Formula; Symmetry; Method; Energy of mixing from SiC and SiGe in the P63mc structure [meV/atom]
Si₆Ge₅C; #157; mBEEF; 121.0